Computed values

When CeCdF6 (P21/m) (nonmagnetic calculation) is calculated with r2SCAN, the formation energy from the elements is -3.43 eV per atom. We ran r2SCAN on CsSmZnTe3 (Cmcm) and found that its formation energy from the elements is -1.33 eV per atom. When Ba2NbMoO6 (Fm-3m) (transition: Néel) is calculated with r2SCAN+U fit to orders, the Weiss constant from a fit to ordered spin states is -444 K. When BiMnRuO6 (P-31c) is calculated with r2SCAN, the average volume per atom is 12.2 Å³/atom.